Computed values

Ge-I, bismuth substitutional paired with an indium substitutional, at the measured lattice, charge 0, atom: Bi with 3 Ge at 2.67 Å and 1 In at 2.81 Å, part of the defect | PBEsol ΔSCF on r2SCAN geometries (remark: such values missed their lab check, which had only other elements; one k-point can split like atoms by about 0.3 eV; the frozen core may make Bi's shifts too large) | core-level Bi 4f binding-energy shift (relative to Bi on Ge's site at charge +1) -0.47 eV